compound & case & method & remark & imaginary frequency (rest of the glass fixed) [cm^-1] & Si···H separation of the attacked centre and the leaving atom [angstrom] & separation between the Si under attack and the incoming molecule's attacking H [angstrom] & interatomic distance between the reacting molecule's attacking H and the migrating H [angstrom] & H(leaving)–H(transferred) distance [angstrom] \\
\hline
amorphous Si$_{44}$N$_{62}$H$_{26}$ (a model of SiN:H at 20 at.% H concentration) & reaction Si-H + H2 → Si-H + H2 of one molecule with one Si-H bond, at one 1.49 Å bond picked for a low transition state, with the attacked Si bonded to 1 H and 3 N, and the leaving H to 1 Si, at the transition state & r2SCAN+rVV10 & the glass is a bond-switching model; other bonds change too & 1166 & 1.75 & 1.68 & 1.16 & 0.98 \\